Computed values

When bis(ethylcyclopentadienyl)manganese adsorbed on SiOCH model surface of methylated a-SiO2 (2.8 Si-CH3/nm², 1.4 OH/nm²) (cell footprint 1.45 nm²) is calculated with r2SCAN+rVV10 (remark: includes a change of spin, on which the methods differ by about 1 eV; one patch of a glass that a learned potential made; the slab may have a lower form), the shift in the slab cell's dipole moment caused by adsorption (positive end towards vacuum counted as positive) is 0.09 e Å, the ΔE_ZPE of adsorption is 0.11 eV and the entropy of adsorption in the harmonic approximation at 250 °C and 1 bar is -249 J/(mol K).

We ran r2SCAN+rVV10 on SiCl4 adsorbed on a-HfO2 with a surface OH coverage of 6.7 per nm² (cell footprint 1.19 nm²) (remark: one patch of a glass that a learned potential made) and found that its shift in the slab cell's dipole moment caused by adsorption (positive end towards vacuum counted as positive) is -0.92 e Å, its ΔE_ZPE of adsorption is 0.07 eV and its entropy of adsorption in the harmonic approximation at 250 °C and 1 bar is -195 J/(mol K).